Simulation summary

Cu4ScInAl2S4Se4 (C2), -1% biaxial strain in the (100) plane; CHGNet 0.3.0 (machine-learned potential); energy relative to the unstrained structure: 0.531 meV atom⁻¹; average in-plane normal stress (+ tensile, − compressive): -0.380 GPa
Y2Ga2Se (R-3m), +3% biaxial strain in the (0001) plane; PET-MAD-S 1.6 (machine-learned potential); energy relative to the unstrained structure: 17.68 meV atom⁻¹; average in-plane normal stress (+ tensile, − compressive): 3.855 GPa
beryllium oxide (BeO) (P4$_{2}$/mnm), (001)-plane biaxial strain: +1%, cell clamped out of plane; PBEsol; energy relative to the unstrained structure: 1.827 meV atom⁻¹; average in-plane normal stress (+ tensile, − compressive): 4.499 GPa
Sb$_{4}$Se$_{3}$ (R$\bar{3}$m), ε$_{biax}$ = +3% in the (0001) plane; PET-OMAD-S+D3(BJ) (machine-learned potential); energy relative to the unstrained structure: 5.812 meV atom⁻¹; average in-plane normal stress (+ tensile, − compressive): 1.238 GPa
MoMnIrGe (F-43m), -1% uniaxial strain along [001]; SevenNet-l3i5 (machine-learned potential); energy relative to the unstrained structure: 0.120 meV atom⁻¹; axial stress under uniaxial loading (tensile positive): -0.292 GPa
TiTaIrNi5 (Pmm2), -1.5% biaxial strain in the (010) plane, other dimensions held; PBEsol; energy relative to the unstrained structure: 9.927 meV atom⁻¹; average in-plane normal stress (+ tensile, − compressive): -9.091 GPa
ZnWO4 (P2/c), +2% biaxial strain in the (010) plane, other dimensions held; PBEsol (remark: doubtful: two programs disagree under PBEsol); energy relative to the unstrained structure: 9.195 meV atom⁻¹
CrNi$_{3}$ (Pmmm), ε$_{biax}$ = +0.5% in the (001) plane; MEAM (force field); energy relative to the unstrained structure: 0.608 meV atom⁻¹; average in-plane normal stress (+ tensile, − compressive): 1.716 GPa
AgCu$_{3}$Zn$_{4}$ (P4/mmm), ε_[001] = +1.5%, uniaxial; r²SCAN (remark: doubtful: the k-mesh, or the interpolation on it, may be too coarse); energy relative to the unstrained structure: 0.486 meV atom⁻¹; axial stress under uniaxial loading (tensile positive): 0.552 GPa
tetragonal hafnium oxide, +3% shear, axes [001] and [110]; PBEsol; energy relative to the unstrained structure: 1.014 meV atom⁻¹; tangential stress: 1.105 GPa
cubic barium disilicide, ε$_{biax}$ = +1.2% in the (001) plane; r²SCAN; energy relative to the unstrained structure: 2.187 meV atom⁻¹; average in-plane normal stress (+ tensile, − compressive): 1.190 GPa
In$_{3}$GaTe$_{2}$Se$_{2}$ (R3m), ε$_{biax}$ = +1.2% in the (0001) plane; r²SCAN+D3(BJ); energy relative to the unstrained structure: 2.024 meV atom⁻¹; average in-plane normal stress (+ tensile, − compressive): 0.878 GPa
Cs4CdSc2Cl12 (R-3m), +3.38% shear strain between [11-20] and [1-100]; PBEsol; energy relative to the unstrained structure: 1.246 meV atom⁻¹; tangential stress: 0.408 GPa
C$_{7}$H$_{11}$NO$_{5}$ (P$\bar{1}$), ε_[010] = +1%, uniaxial; r²SCAN+D3(BJ); energy relative to the unstrained structure: 0.033 meV atom⁻¹; axial stress under uniaxial loading (tensile positive): 0.124 GPa
K2TiN2 (P-3m1), +2.4% biaxial strain in the (0001) plane; PET-OMat-S (machine-learned potential); energy relative to the unstrained structure: 10.96 meV atom⁻¹; average in-plane normal stress (+ tensile, − compressive): 3.654 GPa
Pb$_{5}$SnS$_{3}$Te$_{3}$ (P3m1), ε_[0001] = +2.4%, uniaxial; PBEsol; energy relative to the unstrained structure: 2.215 meV atom⁻¹; axial stress under uniaxial loading (tensile positive): 1.082 GPa